r2SCAN+rVV10 gives Al2 As4 Eu3 (space group C2/c, monoclinic) a Fermi-level density of states of 0.048 per eV per atom.